DFT results

SbSeBr [Cmc21]
functional: DFT (LDA)
maximum zone-centre phonon frequency ω$_{max}$ of the modelled cell: 222.9 cm-1

NaLi2GaI4 [I4/mmm]
functional: PET-OMat-S (machine-learned potential)
maximum zone-centre phonon frequency ω$_{max}$ of the modelled cell: 147.8 cm-1

SiGe$_{3}$O$_{8}$ [P$\bar{4}$, No. 81]
functional: DFT-r2SCAN
maximum zone-centre phonon frequency ω$_{max}$ of the modelled cell: 1046 cm-1
excess enthalpy over a mechanical mixture of I$\bar{4}$2d SiO$_{2}$ and I$\bar{4}$2d GeO$_{2}$: 8.348 meV/atom

TeSeO4 [Ima2]
functional: MACE-MPA-0 (machine-learned potential)
maximum zone-centre phonon frequency ω$_{max}$ of the modelled cell: 767.2 cm-1

Pd$_{3}$Mg [R$\bar{3}$m, No. 166]
functional: PET-MAD-S 1.6 (machine-learned potential)
maximum zone-centre phonon frequency ω$_{max}$ of the modelled cell: 258.9 cm-1

Al$_{3}$GaP$_{4}$ [Amm2, No. 38]
functional: r2SCAN+D3(BJ)
maximum zone-centre phonon frequency ω$_{max}$ of the modelled cell: 472.1 cm-1
excess enthalpy over a mechanical mixture of P42/mnm AlP and P42/mnm GaP: 3.419 meV/atom

In3AlSb4 [Pmm2]
functional: MACE-MPA-0 (machine-learned potential)
maximum zone-centre phonon frequency ω$_{max}$ of the modelled cell: 287.3 cm-1

Fe2GaB2 [P2/m]
functional: SevenNet-l3i5 (machine-learned potential)
maximum zone-centre phonon frequency ω$_{max}$ of the modelled cell: 743.8 cm-1